DFT results

We ran r2SCAN+rVV10 shifted to the HSE06 gap on C14H13AgF6N5P (space group P-1) and found that its refractive index at 589 nm (at 35° from a) is 1.52, its refractive index at 589 nm (at 13° from b) is 1.82 and its refractive index at 589 nm (at 29° from c) is 2.18. We ran r2SCAN shifted to the HSE06 gap on SrCeAlS4 (strontium cerium aluminum sulfide) (space group P21/m) and found that its refractive index at 589 nm (at 14° from b) is 2.17, its refractive index at 589 nm (at 48° from c) is 2.19 and its refractive index at 589 nm (at 29° from a) is 2.21. We ran r2SCAN+rVV10 shifted to the HSE06 gap on Rb3Sr2NpSe6 (rubidium strontium neptunium selenide) (space group C2/m) and found that its refractive index at 589 nm (at 14° from a) is 2.47, its refractive index at 589 nm (at 32° from c) is 2.48 and its refractive index at 589 nm (along b) is 2.66. When KGe2N3 (space group Cmc21) is calculated with r2SCAN shifted to the HSE06 gap, the refractive index at 589 nm (along a) is 2.24, the refractive index at 589 nm (along b) is 2.14 and the refractive index at 589 nm (along c) is 2.14. When C10H8N4I4 (space group P-1) is calculated with r2SCAN+rVV10 shifted to the HSE06 gap, the refractive index at 589 nm (at 27° from b) is 1.76, the refractive index at 589 nm (at 21° from c) is 2.04 and the refractive index at 589 nm (at 36° from a) is 3.39. When Ag3ClF2 (space group Pmmn) is calculated with r2SCAN shifted to the HSE06 gap, the refractive index at 589 nm (along a) is 2.10, the refractive index at 589 nm (along b) is 2.10 and the refractive index at 589 nm (along c) is 2.08. When Rb2PBr5 (space group I4mm) is calculated with r2SCAN+rVV10 shifted to the HSE06 gap, the refractive index at 589 nm (across c) is 2.23 and the refractive index at 589 nm (along c) is 1.86. We ran r2SCAN+rVV10 shifted to the HSE06 gap on Lu(SH)S (space group Cmc21) and found that its refractive index at 589 nm (along a) is 2.21, its refractive index at 589 nm (along b) is 2.16 and its refractive index at 589 nm (along c) is 2.35. When Cs4ScNp3S8 (cesium scandium neptunium sulfide) (space group R-3m) is calculated with r2SCAN+rVV10 shifted to the HSE06 gap, the refractive index at 589 nm (across c) is 2.84 and the refractive index at 589 nm (along c) is 2.29. We ran r2SCAN+rVV10 shifted to the HSE06 gap on C13H14BN3O (space group P1) and found that its refractive index at 589 nm (at 19° from c) is 1.56, its refractive index at 589 nm (at 34° from a) is 1.72 and its refractive index at 589 nm (at 29° from b) is 1.77. We ran r2SCAN+U shifted to the HSE06 gap on RbCeBe2Cl8 (rubidium cerium beryllium chloride) (space group R-3) and found that its refractive index at 589 nm (across c) is 1.64 and its refractive index at 589 nm (along c) is 1.65. When KTe2F9 (space group P-1) is calculated with r2SCAN+rVV10 shifted to the HSE06 gap, the refractive index at 589 nm (at 40° from a) is 1.59, the refractive index at 589 nm (at 46° from c) is 1.60 and the refractive index at 589 nm (at 30° from b) is 1.65. We ran r2SCAN+rVV10 shifted to the HSE06 gap on Rb3TlNp2S6 (rubidium thallium neptunium sulfide) (space group C2/m) and found that its refractive index at 589 nm (at 32° from c) is 2.32, its refractive index at 589 nm (at 11° from b) is 2.57 and its refractive index at 589 nm (at 48° from a) is 2.84. When lithium hexachlorozirconate (space group P-31c) is calculated with r2SCAN+rVV10 shifted to the HSE06 gap, the refractive index at 589 nm (across c) is 1.90 and the refractive index at 589 nm (along c) is 1.87. When KTl2V3F12 (potassium thallium vanadium fluoride) (space group R-3m) is calculated with r2SCAN+U shifted to the HSE06 gap, the refractive index at 589 nm (across c) is 1.60 and the refractive index at 589 nm (along c) is 1.66. We ran r2SCAN shifted to the HSE06 gap + SOC on FrScF4 (francium scandium fluoride) (space group Cmcm) and found that its refractive index at 589 nm (along a) is 1.50, its refractive index at 589 nm (along b) is 1.52 and its refractive index at 589 nm (along c) is 1.49. We ran r2SCAN+rVV10 shifted to the HSE06 gap on Eu(NH3)2Cl2 (space group C2/m) and found that its refractive index at 589 nm (at 46° from a) is 1.55, its refractive index at 589 nm (at 41° from c) is 1.61 and its refractive index at 589 nm (along b) is 1.65. When C8H16LiNO (space group P-1) is calculated with r2SCAN+rVV10 shifted to the HSE06 gap, the refractive index at 589 nm (at 29° from a) is 1.59, the refractive index at 589 nm (at 29° from b) is 1.60 and the refractive index at 589 nm (at 37° from c) is 1.78. We ran r2SCAN shifted to the HSE06 gap on BaErCuS3 (barium erbium copper sulfide) (space group Cmcm) and found that its refractive index at 589 nm (along a) is 2.57, its refractive index at 589 nm (along b) is 2.49 and its refractive index at 589 nm (along c) is 2.56. We ran r2SCAN shifted to the HSE06 gap + SOC on CsTlAg2I4 (space group I222) and found that its refractive index at 589 nm (along a) is 2.35, its refractive index at 589 nm (along b) is 2.28 and its refractive index at 589 nm (along c) is 2.18. When Sr3GeO5 (space group I4cm) is calculated with r2SCAN shifted to the HSE06 gap, the refractive index at 589 nm (across c) is 1.83 and the refractive index at 589 nm (along c) is 1.85. We ran r2SCAN+U shifted to the HSE06 gap on Zn2CrTa2O8 (space group P-1) and found that its refractive index at 589 nm (at 22° from c) is 2.15, its refractive index at 589 nm (at 4° from a) is 2.18 and its refractive index at 589 nm (at 38° from b) is 2.30. When Cs2PoF6 (space group P-3m1) is calculated with r2SCAN shifted to the HSE06 gap + SOC, the refractive index at 589 nm (across c) is 1.66 and the refractive index at 589 nm (along c) is 1.64. We ran r2SCAN+rVV10 shifted to the HSE06 gap on TlLaSeS (space group R3m) and found that its refractive index at 589 nm (across c) is 2.86 and its refractive index at 589 nm (along c) is 2.87.